Calculated properties

Formula  Symmetry  Theory  Result
Cs₂TeOF₄  Cmcm  r2SCAN meta-GGA  electron effective mass along [100] 2.4 m₀; electron effective mass along [001] 2.6 m₀; m_e* along b 3.1 m₀
Cs5Au2Br  Cmcm  r2SCAN meta-GGA  average Bader volume of Cs 66.5 Å³; average Bader volume of Au 59.7 Å³; average Bader volume of Br 52.0 Å³
SrAuSb  P63/mmc  r²SCAN+rVV10  imaginary part of the dielectric constant due to interband transitions at 3 eV 10; imaginary part of the dielectric constant due to interband transitions at 5 eV 6.0
Rb₂UZr₂Se₆  C2/m  r²SCAN+rVV10  E_f -1.6 eV per atom
YbThGe2O7  C2  r2SCAN meta-GGA  number of electrons in occupied 5f states per Th atom 0.6; occupied Th 5f band center relative to the Fermi level -6.18 eV; number of electrons in occupied 4s states per Ge atom 0.5; occupied Ge 4s band center relative to the Fermi level -11.34 eV; number of electrons in occupied 4p states per Ge atom 0.9; occupied Ge 4p band center relative to the Fermi level -8.32 eV
Ta₅W₃  Cmmm  r2SCAN meta-GGA  reflectance (λ = 450 nm) 48 %; reflectance (λ = 550 nm) 46 %; reflectance (λ = 633 nm) 50 %; reflectance (λ = 650 nm) 52 %
Ti₃CuGa₂  Cmmm  r2SCAN meta-GGA  calculated VBM–CBM gap 0.0 eV
TiSi₂O₆  C2/c  r²SCAN shifted to the HSE06 gap  static index of refraction (electronic only) 1.80; ε_inf 3.24; n(589 nm) 1.83; Δn (long-wavelength limit) 0.085; optical birefringence at 589 nm 0.096; Abbe number 34
CrWO4  P21/c  r²SCAN+U  magnitude of the Cr spin magnetic moment with spin-orbit coupling 2.50 μB; magnitude of the W spin magnetic moment with spin-orbit coupling 0.51 μB; total spin mag. moment incl. SO coupling 3.97 μB per formula unit
Zr₄GaC₃  P6₃/mmc  r2SCAN meta-GGA  number of electrons in occupied 4d states per Zr atom 2.8; number of electrons in occupied 4s states per Ga atom 1.3; occupied Ga 4s band center relative to the Fermi level -5.67 eV; number of electrons in occupied 4p states per Ga atom 2.2; occupied Ga 4p band center relative to the Fermi level -1.75 eV; number of electrons in occupied 2p states per C atom 3.3
RbMg4Mn6O15  Im-3m  r2SCAN meta-GGA  average spin moment m_s per Mn site including the moments it induces 3.49 μB
Ba2GeBr6  P21/c  r²SCAN+rVV10  energy above hull (E_hull) 12 meV per atom; E_coh per atom 3.81 eV per atom; crystal density 4.65 g/cc
Rb₂Hg₇  P3̄m1  r2SCAN meta-GGA  average interband ε₂ between 800 and 2500 nm 18
HfCoBC  P4/nmm  r2SCAN meta-GGA  reflectance (λ = 450 nm) 47 %; reflectance (λ = 550 nm) 51 %; reflectance (λ = 633 nm) 56 %; reflectance (λ = 650 nm) 56 %
LiCdPO₄  Pna2₁  r2SCAN meta-GGA  c-axis hole mass m_h,c 2.5 m₀; m_h* along a 3.4 m₀; effective hole mass parallel to b 4.5 m₀
Cr2GeVSe6  R3  r2SCAN meta-GGA  E_f -0.7 eV per atom
Sr₄Ta₃O₁₀  I4/mmm  r2SCAN meta-GGA  imaginary part of the dielectric constant due to interband transitions at 0.5 eV 13; imaginary part of the dielectric constant due to interband transitions at 0.75 eV 23; imaginary part of the dielectric constant due to interband transitions at 1 eV 7.0; imaginary part of the dielectric constant due to interband transitions at 1.25 eV 1.6; imaginary part of the dielectric constant due to interband transitions at 1.5 eV 0.45; imaginary part of the dielectric constant due to interband transitions at 2 eV 0.78
MnGa₂O₄  Imma  r²SCAN+U shifted to the HSE06 gap  refractive index at 589 nm for light polarized along a 2.01; refractive index at 589 nm for light polarized along b 2.03; c-axis refractive index at 589 nm 2.03
Ca₄PSe₂Br  P2/m  r²SCAN+rVV10  volume per atom 26 A^3/atom
Mg3MnCl8  R-3m  r²SCAN+U+rVV10 shifted to the HSE06 gap  static index of refraction (electronic only) 1.73; ε_inf 2.98; n(589 nm) 1.75; Δn (long-wavelength limit) 0.030; optical birefringence at 589 nm 0.032; Abbe number 51
TiNb(PO₄)₃  R3c  r2SCAN meta-GGA  electron effective mass m* 6.10 m₀
La₃BiN  P6₃/mmc  r²SCAN+rVV10  number of electrons in occupied 5d states per La atom 2.0; occupied La 5d band center relative to the Fermi level -2.07 eV; number of electrons in occupied 4f states per La atom 0.2; occupied La 4f band center relative to the Fermi level -2.07 eV; number of electrons in occupied 6s states per Bi atom 1.6; occupied Bi 6s band center relative to the Fermi level -11.05 eV
La₂Ag₃Al  Cm  r2SCAN meta-GGA  imaginary part of the dielectric constant due to interband transitions at 3 eV 7.6; imaginary part of the dielectric constant due to interband transitions at 5 eV 5.8
LaYGaAl  F-43m  r2SCAN meta-GGA  lanthanum 5d density of states at the Fermi energy per eV per lanthanum atom 0.37; lanthanum 4f density of states at the Fermi energy per eV per lanthanum atom 0.088; yttrium 4d density of states at the Fermi energy per eV per yttrium atom 0.42; gallium 4s density of states at the Fermi energy per eV per gallium atom 0.057; gallium 4p density of states at the Fermi energy per eV per gallium atom 0.18; aluminum 3p density of states at the Fermi energy per eV per aluminum atom 0.24